DFT results

Calculations on the (010) surface of SrCa5Se6 (C2/m) (6.3 Å film) with r²SCAN+D3(BJ) yield a surface energy per unit area of 1.1 J/m^2.

With r²SCAN+D4+SOC, we obtain for a (100) slab of Sr2Cu (I4/mcm, no. 140) (11.4 Å film) (remark: doubtful: it includes the strain energy of another functional's geometry) a surface energy per unit area of 0.4 J/m^2.

Calculations on a (110) slab of Sc2FePt (P4/mmm, no. 123) (9.0 Å film) with r2SCAN yield a surface energy per unit area of 1.3 J/m^2.

With PET-MAD-S 1.6 (machine-learned potential), we obtain for a (11-20) slab of Hf4C2SbAs (P-6m2, no. 187) (5.1 Å film) a surface energy per unit area of 2.2 J/m^2.

With optPBE-vdW, we obtain for the (10-10) surface of NaAcPo2 (R-3m) (8.3 Å film) (remark: doubtful: it includes the strain energy of another functional's geometry) a surface energy per unit area of 0.7 J/m^2.

With MACE-MPA-0 (machine-learned potential), we obtain for a (110) slab of HfFe2Ge (Fm-3m, no. 225) (16.7 Å film) a surface energy per unit area of 1.8 J/m^2.

With PET-OMat-S (machine-learned potential), we obtain for a (100) slab of FeCo5Zn2 (I4/mmm, no. 139) (7.9 Å film) a surface energy per unit area of 1.9 J/m^2.

Calculations on a (100) slab of Ag2GeSSe2 (Cmc21, no. 36) (18.2 Å film) with LDA (remark: doubtful: it includes the strain energy of another functional's geometry) yield a surface energy per unit area of 0.2 J/m^2.